DFT results

We ran GGA-PBEsol on the Nb-Pd-Au compound NbPdAu [Imm2] and found that its phonon-limited electrical resistivity at 300 K in the lowest-resistivity direction is 13.25 μΩ cm, its electrical resistivity anisotropy ratio (max/min) is 2.30, its resistivity due to phonon scattering at 77 K, calculated with Ziman's formula is 2.95 μΩ cm, its temperature coefficient of resistivity (TCR) due to electron-phonon scattering at 300 K is 0.36 % per K, its electron momentum relaxation time at 300 K (Drude model) is 10.1 fs and its unscreened plasma energy ħω_p calculated with the PBEsol functional is 5.09 eV.

We ran vdW-DF3-opt2 on LiBrO3·H2O [P1] and found that its cell volume per atom is 11.2 Å3/atom.

We ran r²SCAN on the Re-Al compound Re2Al [I4/mmm] and found that its ρ is 15.56 g cm⁻³, its energy relative to competing phases is -61 meV atom⁻¹ and its DOS at EF is 0.46 per eV per atom.

We ran r2SCAN+rVV10 on K3PtGe4 [Pmmn] and found that its cell volume per atom is 28.7 Å3/atom.

We ran an optimally tuned hybrid on sinoite (disilicon dinitride oxide) and found that its calculated bandgap energy is 7.96 eV.

When KAlO2 [I-42d] is calculated with r²SCAN, the enthalpy of formation is -2.79 eV per atom. As measured, KAlO2 (Pbca) has a formation enthalpy of -2.956 eV/atom (298 K).

When CaGa2P2 [P63/mmc] is calculated with r2SCAN+rVV10, the static dielectric constant κ is 15.8.

We ran r2SCAN+rVV10 on ordered Rb0.5Na0.5Br [Fd-3m] and found that its min. optical phonon freq. is 39 cm^-1, its wavenumber of the highest vibrational mode at the Brillouin zone center with TO–LO splitting is 178 cm^-1 and its frequency of Na vibrating in phase with its periodic images is 132 cm^-1.

When magnesium fluoride (MgF2) [P4_2/nmc] is calculated with r²SCAN, the ρ is 3.28 g cm⁻³ and the cohesion energy is 4.88 eV per atom. When MgF2 (P42/mnm) is measured, the density is 3.18 g/cm³ (Irtran-1) and the cohesive energy is 336.82 kcal/mol (single crystal, atomization enthalpy at 298.15 K).

We ran GGA-PBEsol on MgAlSiN3 [Cc] and found that its maximum longitudinal piezoelectric stress coefficient is 1.86 C m⁻², its maximum longitudinal piezoelectric coefficient d33 is 8.5 pC/N, its maximum piezoelectric voltage constant g33 is 74.1 mV m/N, its max. piezoelectric shear coefficient d_shear is 10.1 pC/N, its hydrostatic piezoelectric charge coefficient is 1.7 pC/N and its maximum electromechanical coupling coefficient k_t² is 10.8 %.

We ran HSE on B4P4N4Se3 [P3] and found that its calculated bandgap energy is 3.15 eV.

When ScWC2 [P63/m] is calculated with r²SCAN, the cell volume per atom is 11.1 Å3/atom.

We ran r²SCAN on SrTi2N3 [Immm] and found that its magnetic moment is 0.00 μB per atom.

When LiBa2NpO6 [Fm-3m] (element: Np) is calculated with harmonic phonons in HSE06 (as a correction to r2SCAN's), the wavenumber of the lowest-lying q = 0 optical phonon at the HSE06 level (negative for an unstable mode) is -61 cm^-1, the maximum HSE06 phonon frequency at Γ (no NAC) is 767 cm^-1, the lowest phonon frequency at cell-doubling wavevectors (HSE06, negative if imaginary) is 34 cm^-1, the HSE06 imaginary soft-mode frequency (most negative value, 0 if none) is -61 cm^-1 and the highest phonon wavenumber from the HSE06 hybrid functional is 767 cm^-1.

We ran r2SCAN+rVV10 on Th2FeSi3 (thorium iron silicide) [P6/mmm] and found that its enthalpy of formation is -0.69 eV per atom.

We ran r2SCAN+rVV10 on thallium indium disulfide-III and found that its magnetic moment is 0.00 μB per atom.

We ran r²SCAN on Th2CO2 [P-3m1] and found that its ρ is 10.11 g cm⁻³, its energy relative to competing phases is 47 meV atom⁻¹ and its cohesion energy is 7.68 eV per atom.

We ran r2SCAN, of the electrons alone, at long wavelengths on silver indium sulfide (AgInS2) [R-3m] and found that its refractive index is 3.076 and its birefringence is 0.006. As measured, AgInS2 (chalcopyrite, I-42d) has a refractive index of 2.5.

We ran r2SCAN+rVV10 on HBrO [P2_12_12_1] and found that its ρ is 2.92 g cm⁻³, its energy relative to competing phases is 138 meV atom⁻¹ and its cohesion energy is 2.63 eV per atom.

We ran r²SCAN on BaLa2ZnO5 [I4/mcm] and found that its ε∞ is 4.46, its min. optical phonon freq. is 66 cm^-1 and its highest vibrational frequency is 626 cm^-1.

We ran PBE0 on potassium hexafluorostannate (K2SnF6) [P-31c] and found that its calculated min. direct gap is 8.65 eV, its calculated energy gap including spin-orbit interaction is 8.63 eV and its ρ is 2.97 g cm⁻³.

We ran vdW-DF-cx on Mo2CCl2 [P-3m1] and found that its enthalpy of formation is -0.56 eV per atom.

We ran HSE on Sr2BiSbO6 [R-3] and found that its calculated bandgap energy is 3.38 eV.

When RbBaAs (rubidium barium arsenide) [F-43m] is calculated with r2SCAN+rVV10, the magnetic moment is 0.00 μB per atom.